DFT results

harmonic transition-state theory on r2SCAN+rVV10//rev-vdW-DF2 run on bond scission of adsorbed SiBrCH3 that gives SiCH3* and Br* on molybdenum (110) (remark: the same calculation in rev-vdW-DF2 missed its lab check on barriers; no saddle, as the path falls straight to the products; a reactant or product has no intact minimum) finished: log10 kb (s⁻¹ per site, unit coverages) at 300 °C = -3.8